Crystal, Space group, Case, Method, Remark, Result, expt.
tetragonal Pt-Cu compound PtCu4, I4/m, -, PET-OMat-S (machine-learned potential), -, G_H 48.84 GPa; VRH-averaged elastic modulus E 133.1 GPa; second-order elastic constant C11 215.9 GPa; second-order elastic constant C12 127.6 GPa; second-order elastic constant C13 142.2 GPa; second-order elastic constant C33 198.5 GPa, -
tetragonal Au-Pd compound AuPd3, I4/mmm, -, DFT (PBEsol), -, average volume per atom 15 Å³/atom, -
cubic ordered Cd0.75Hg0.25O, Pm-3m, -, PET-OMAD-S (machine-learned potential), -, "maximum zone-centre phonon frequency ω_max of the modelled cell 367.4 1/cm; E_mix (ref. CdO and HgO, both Fm-3m) 5.497 meV/atom", -
rhombohedral CaCu4P2 (calcium copper phosphide), R-3m, +0.5% isotropic strain within the (0001) plane, DFT (PBEsol), -, "near-Fermi-level density of states (DOS, window half-width ≈ 0.2 eV) 0.207 states/eV per atom; strain energy 0.595 meV/atom; average in-plane stress (σ_xx + σ_yy)/2 (tensile > 0) 1.322 GPa", -
monoclinic CdHgSTe, Cm, "[010], [001] shear strain component = +1.2%", HSE12, -, calculated lowest direct bandgap 0.910 eV; strain energy 0.249 meV/atom; shear stress τ 0.221 GPa, -
orthorhombic HRhS2, Pmn21, -, rVV10, -, lowest Γ-point phonon frequency excluding acoustic modes (imaginary reported as negative) 95.19 1/cm, -
orthorhombic ordered PbSe0.75Te0.25, Cmmm, -, r2SCAN meta-GGA, -, average volume per atom 31 Å³/atom, -
tetragonal PbCdSe2 (lead cadmium selenide), P4/nmm, -, DFT (PBEsol), without LO-TO splitting, highest optical phonon frequency at Γ 162 1/cm, -
tetragonal Fe-Co-Al compound FeCo3Al2, P4/mmm, -, PBEsol+SOC, -, net magnetization 0.9 μ_B/atom, -
rhombohedral Sc-Ru-Pt compound Sc2Ru3Pt, R-3m, -, SevenNet-0 (machine-learned potential), -, incompressibility 185 GPa, -
tetragonal K2AuH5 (potassium gold hydride), I4mm, -, CAM-B3LYP, -, calculated lowest direct bandgap 5.433 eV, -
orthorhombic GaBNAs, Pmc21, -, HSE12, -, calculated bandgap 0.9 eV, -
Li2Ga2Se3Te, C2, -, PET-MAD-S 1.6+D3(BJ) (machine-learned potential), -, lowest Γ-point phonon frequency excluding acoustic modes (imaginary reported as negative) 62.79 1/cm, -
rhombohedral TlAsTe2, R3m, -, HSE06 hybrid DFT, -, calculated bandgap 0.4 eV, TlAsTe2 (amorphous): optical gap 0.62 eV (300 K)
monoclinic HfSSe, P21/m, -, GW (G0W0 from HSE06), -, calculated lowest direct bandgap 1.991 eV, -
orthorhombic TiHfWC3 (titanium hafnium tungsten carbide), Imm2, -, PET-OMAD-S (machine-learned potential), -, E_f -0.7 eV/atom, -
orthorhombic WZrTi2N4 (tungsten zirconium titanium nitride), Pmm2, -, DFT (PBEsol), -, incompressibility 307 GPa, -
W3MoN4, P-6m2, -, AM05, -, "near-Fermi-level density of states (DOS, window half-width ≈ 0.2 eV) 0.484 states/eV per atom", -
orthorhombic HfTi2N (hafnium titanium nitride), Cmmm, -, PET-OMat-S (machine-learned potential), -, E_f -1.0 eV/atom, -
Mg2SiGe2, Cm, -, DFT (PBEsol), -, density 3.539 g cm⁻³; ⟨d_NN⟩ 2.553 Å; lattice parameter a 20.54 Å; lattice constant b 3.757 Å; c-axis lattice parameter 5.416 Å; angle β between the conventional lattice vectors a and c 94.66 deg, -
monoclinic Ca3NF3, P21/m, -, DFT-LDA, -, E_f -3.1 eV/atom, -
orthorhombic Ta-Nb-W-Ru compound Ta2NbWRu2, Cmmm, -, r2SCAN meta-GGA, -, lattice parameter a 4.464 Å; lattice constant b 13.56 Å; c-axis lattice parameter 3.187 Å; density 14.48 g cm⁻³; ⟨d_NN⟩ 2.741 Å; shortest Ru–X distance (X in the first shell) 2.740 Å, -
hexagonal RbAgTe (rubidium silver telluride), P-6m2, -, HSE06 hybrid DFT, -, average electron effective mass 0.13 m0, -
Y6WO12, R-3, +1.5% biaxial strain in the (11-20) plane, HSE06 hybrid DFT, -, calculated lowest direct bandgap 4.663 eV, -